We ran PBEsol on Ca2CuAl3 in R-3m and found that its bulk modulus K is 64 GPa. We ran EAM (force field) on MgAg2Cu in I4/mmm, No. 139 ((110)-plane biaxial strain: +1.2%) and found that its strain energy is 2.325 meV atom⁻¹ and its average in-plane normal stress (+ tensile, − compressive) is 1.791 GPa. When ScAl2 in P6/mmm, No. 191 is calculated with HSE06, the calculated band-gap energy is 0.0 eV. In the lab, ScAl2 (C15 (Cu2Mg type), Fd-3m) shows a band gap of 0 eV (a metal, no gap). We ran r2SCAN+D3(BJ) on B2Cl3I3 in Pm (at 1.5 GPa) and found that its calculated band-gap energy is 3.0 eV.